DFT results

- ordered Hf$_{0.6}$Zr$_{0.4}$Se$_2$ (C2/m, No. 12), 2D sheet, 1 layer: MACE-MPA-0+D3(BJ) (machine-learned potential) energy of cleavage 0.4 J/m^2
- ordered W$_{0.4}$Mo$_{0.6}$S$_{0.4}$Se$_{1.6}$ (Cm, No. 8), 2D sheet, 2 layers: rVV10 energy of cleavage 0.5 J/m^2
- GeSbTe$_3$ (R$\bar{3}$, No. 148), 2D sheet, 1 layer: PET-OMat-S+D3(BJ) (machine-learned potential) energy of cleavage 0.4 J/m^2
- BiRhBr$_6$ (C2, No. 5), 2D sheet, 2 layers: DFT (LDA) energy of cleavage 0.2 J/m^2